Computed values

| crystal | space group | case | experiment | method | photon energy at which the absorption coefficient reaches 10 μm⁻¹ [eV] | optical reflectance for 589 nm light [%] | n at 589 nm | extinction coefficient κ (λ = 589 nm) | n at 193 nm | extinction coefficient κ (λ = 193 nm) |
|---|---|---|---|---|---|---|---|---|---|---|
| BaZn2As2 | P-3m1 | -2% biaxial strain in the (0001) plane | - | r2SCAN | 1.673 | 39.64 | 4.002 | 1.226 | 1.225 | 2.373 |
| SnPtSe4 | C2/m | - | - | CAM-B3LYP | 4.309 | 24.52 | 2.962 | 0.000 | 2.912 | 1.918 |
| I2 La2 Pb1 | R-3m | biaxially strained by -0.5% in the (001) plane | - | rev-vdW-DF2 | 0.518 | 28.35 | 2.575 | 1.263 | 1.138 | 1.866 |
| Ca1 Cl6 Cs1 Sb1 | P312 | biaxially strained by +1% in the (0001) plane | - | PBEsol | 3.558 | 11.08 | 1.998 | 0.000 | 1.071 | 0.203 |
| Se1 Te1 Zr1 | I2<sub>1</sub>2<sub>1</sub>2<sub>1</sub> | -0.5% uniaxial strain parallel to [010] | - | GW (G₀W₀@HSE06) | 2.773 | 22.15 | 2.778 | 0.000 | 1.460 | 1.523 |
| B6 Ca1 O12 Pb2 | R-3 | - | - | mBJ | 6.306 | 6.027 | 1.651 | 0.000 | 2.400 | 0.372 |
| orthorhombic CsPbBr<sub>3</sub> | - | - | - | HSE06 | 4.636 | 11.45 | 2.022 | 0.000 | 1.767 | 1.514 |
| Mn3 O6 Te1 | R-3 | - | - | GW (G₀W₀@r²SCAN) | 4.279 | 10.94 | 1.989 | 0.004 | 2.219 | 0.319 |
| I1 Li6 O5 P1 | F-43m | - | - | r²SCAN0 | 8.704 | 6.230 | 1.665 | 0.000 | 1.864 | 0.000 |
| Ga3 N8 Y5 | C222 | - | - | HSE06 | 3.078 | 24.64 | 2.971 | 0.002 | 2.456 | 1.391 |
| O6 Te1 W1 | P-3 | - | - | evGW0@r²SCAN | 3.922 | 16.70 | 2.382 | 0.000 | 1.712 | 1.383 |
| In1 O3 Sb1 | Cm | - | - | HSE06 | 5.061 | 10.47 | 1.957 | 0.000 | 2.314 | 0.707 |
| Fe1 Ge1 Ru1 Ti1 | F-43m | - | - | SCAN+rVV10 | 1.453 | 54.27 | 6.139 | 1.650 | 1.548 | 2.337 |
| Au2 S3 Se1 Si1 Zn1 | Cm | - | - | evGW0@r²SCAN | 3.067 | 23.24 | 2.861 | 0.001 | 2.155 | 1.658 |
| Al3 As7 Ga2 In2 | R3m | lattice parameters set to In<sub>2</sub>Ga<sub>2</sub>Al<sub>3</sub>P<sub>7</sub> values | - | HSE06 | 3.038 | 29.66 | 3.389 | 0.082 | 2.026 | 3.097 |
| C3 Lu1 N6 Y1 | R3 | lattice parameters set to LuScC<sub>3</sub>N<sub>6</sub> values | - | HSE06 | 5.146 | 10.30 | 1.945 | 0.000 | 2.127 | 0.860 |
| Au1 O2 Rh1 | R-3m | applied [1-100]–[0001] shear of +1.8% | - | HSE06 | 2.599 | 26.89 | 3.154 | 0.000 | 1.757 | 1.762 |
| N | P6<sub>3</sub>/mmc | - | N2 (solid): refractive index 1.22 (at 488 nm, 60 K) | HSE06+D3 | 10.18 | 2.075 | 1.337 | 0.000 | 1.409 | 0.000 |
| As4 Co3 Ir1 Ti4 | P-43m | - | - | TASK | 2.275 | 46.94 | 5.347 | 0.159 | 1.983 | 2.068 |
| O4 Sb1 V1 | I4<sub>1</sub>/a | - | - | MS-PBEl | 1.450 | 26.76 | 2.950 | 0.713 | 2.515 | 2.028 |
| modified spinel Mg<sub>2</sub>SiO<sub>4</sub> | - | - | refractive index 1.702 (beta, mean index of birefringent phase) | EV93 | 6.926 | 6.613 | 1.692 | 0.000 | 1.937 | 0.093 |
| Fe1 La2 O6 Rh1 | R-3 | - | - | PBEsol | 0.764 | 32.38 | 3.563 | 0.505 | 2.154 | 1.389 |
| ordered Ir<sub>2</sub>Te<sub>1.25</sub>S<sub>1.75</sub> | P1 | - | - | HSE06 | 1.367 | 47.10 | 4.855 | 1.558 | 2.033 | 2.200 |
| Hf1 S6 Se2 Zr3 | P3m1 | - | - | r²SCAN+rVV10 | 1.745 | 34.58 | 3.464 | 1.118 | 2.126 | 1.996 |